Task: estimate the r2SCAN on r2SCAN+rVV10 geometries result for a surface Ir atom (bonded to 9 Ir, and to N of the adsorbate; 0.1 Å above the adsorbate-free surface's top heavy atom) beside intact adsorbed aniline on clean (111) surface of iridium (surface concentration Γ = 0.98 nm⁻²).
Answer: Bader charge of Ir (ground state) 0.09 e and Bader charge of Ir (with the core hole, counting its charge) -0.06 e

Q: What does r2SCAN with half a core hole give for a hydroxyl's O at interstitial H (charge +1) in amorphous In-Ga-Zn-O (In:Ga:Zn = 4:2:3) (remark: such values missed their lab check; a learned potential made the glass; some sites aren't minima in HSE06; some sites include a lasting rearrangement of the glass)?
A: The onset of the O K-edge absorption (where the cross-section reaches 0.25 Mb, with 1 eV broadening, calibrated to ZnO's measured peak, mean over 16 sites) is 533.40 eV, the onset of the O K-edge absorption (where the cross-section reaches 0.25 Mb, with 1 eV broadening, calibrated to ZnO's measured peak, lowest of 16 sites) is 532.40 eV, the onset of the O K-edge absorption (where the cross-section reaches 0.25 Mb, with 1 eV broadening, calibrated to ZnO's measured peak, highest of 16 sites) is 534.09 eV, the scatter (1σ) of the onset of the O K-edge absorption (over 16 sites) is 0.42 eV, the onset of the O K-edge absorption (where the cross-section reaches 0.25 Mb, with 1 eV broadening, calibrated to ZnO's measured peak, mean over the 3 sites where it's bonded to 2 In and 1 Zn) is 533.09 eV and the onset of the O K-edge absorption (where the cross-section reaches 0.25 Mb, with 1 eV broadening, calibrated to ZnO's measured peak, mean over the 6 sites where it's bonded to 1 In and 2 Zn) is 533.50 eV.

Q: What does transition-state theory on rev-vdW-DF2//r2SCAN+rVV10 (no better than guessing on published processes) give for the initial uptake of bis(cyclopentadienyl)ruthenium after the inhibitor aniline (100 Pa; a layer with a one-molecule gap in each cell wherever it stays) on Ru(0001) (bare) versus SiOCH, represented by methylated amorphous SiO2 with 2.8 Si–CH3 and 1.4 OH per nm² (precursor supplied at 10 Pa) (remark: this method missed its lab check on sticking probabilities; first steps on ideal surfaces, not a film's selectivity; one patch of a glass that a learned potential made; the slab may have a lower form; this approach missed its lab check on selectivity; uptake on Ru(0001) may be too high; uptake on SiOCH is rough)?
A: The log10 of the uptake rate on Ru(0001) over that on SiOCH (150 °C) is 22.7, the log10 of the uptake rate on Ru(0001) over that on SiOCH (250 °C) is 18.3 and the log10 of the uptake rate on Ru(0001) over that on SiOCH (350 °C) is 15.5.

Task: estimate the r2SCAN meta-GGA result for wurtzite-type AlN doped with zinc on 2.08% of the cation sites and oxygen on 2.08% of the anion sites (zero pressure, one Al47ZnN47O SQS) (remark: the same calculation in r2SCAN+rVV10 missed its lab check).
Answer: electromechanical coupling kt² 6.4 %

Task: estimate the ωB97M-V/C-PCM//B3LYP-D4 result for F⁻-induced Si–O scission of Si(NHSiH3)2(OH)-OSiH3 (SiON cluster model) in water (1 M etchant, 3 more waters treated explicitly, associative channel) (remark: this method missed its lab check).
Answer: Gibbs energy of the reactant complex relative to the separated reactants (25 °C) 20.7 kJ/mol, Gibbs energy of the first transition state relative to the separated reactants (Si-F forms, 25 °C) 42.8 kJ/mol, Gibbs energy of the intermediate relative to the separated reactants (adduct, 25 °C) 17.2 kJ/mol, Gibbs energy of the second transition state relative to the separated reactants (Si-O breaks, 25 °C) 63.2 kJ/mol and Gibbs energy of the product complex relative to the separated reactants (25 °C) 37.1 kJ/mol

Task: estimate the CCSD(T)//PBE0-D3(BJ) result for the gas-phase reaction SiH2Cl2 + HF → SiH2FCl + HCl.
Answer: reaction enthalpy at 298 K -46.5 kJ/mol

Task: estimate the r2SCAN+rVV10 result for Be-substituted rocksalt MgO (1 Be_Mg per 16-f.u. cell) ((111) film clamped to the lattice of VN, space group Cm, pseudocubic axes a ≤ b ≤ c) (remark: not checked against measurements; includes local shifts around the defects).
Answer: mean polar displacement of Mg along a 0.015 Å, mean polar displacement of Mg along b 0.015 Å, mean polar displacement of Mg along c 0.015 Å and ionic polarization from formal charges 10.5 μC/cm²

Q: What does r2SCAN meta-GGA give for H interstitial at the (111) intrinsic stacking fault in CdTe (space group F-43m, No. 216) (defect charge of +1) (remark: not checked against measurements)?
A: The segregation energy (on the lowest site in the fault, negative if bound, from the side of the polar fault on which the guest's energy is lower) is -0.023 eV.

Task: estimate the ωB97M-V/SMD//B3LYP-D4 result for OH⁻-induced Si–Si cleavage of Si(OH)3-SiH3 in water (cluster model for Si) (1 further explicit water, etchant at 1 mol/L, associative path) (remark: this method missed its lab check; the change with temperature is unreliable; with so few waters the separated reactants lie too high, so the etchant seems too reactive).
Answer: Gibbs energy barrier at 80 °C (largest rise from the reactants or any minimum reached first) 47.1 kJ/mol and log10 of the Eyring rate per bond in s⁻¹ (80 °C, 1 mol/L of etchant) 5.9

Q: What does B2GP-PLYP-D3(BJ)//ωB97X-D3(BJ) give for the gas-phase dissociation Ru(EtCp)Me(CO) → RuMe(CO) + EtCp (remark: not checked against measurements)?
A: The bond dissociation energy at 0 K is 4.10 eV.

Task: estimate the scalar-relativistic r2SCAN result for the Xe–Ta pair (neutral atoms, isolated) (lowest-energy state found, with respect to the isolated atoms) (remark: not checked against measurements; lacks spin-orbit coupling, which matters here).
Answer: interaction energy (3.25 Å apart) 0.043 eV and interaction energy (3.5 Å apart) 0.008 eV

Q: What does r2SCAN on HSE06 geometries give for C at a substitutional site adjacent to F in an interstitial position in diamond cubic Si (charge 0, spin 1/2, about Cs symmetry, nucleus: C with 4 Si at 1.95 to 2.01 Å, part of the defect, 1.95 Å from the atom with the most spin) (remark: this charge is never the stable one; probably depends on the cell's size; in a test radical the isotropic part was over 25% off the all-electron value)?
A: The isotropic ¹³C hyperfine coupling a is 92.7 MHz and the axial ¹³C hyperfine coupling b (A∥ = a + 2b) is 0.63 MHz.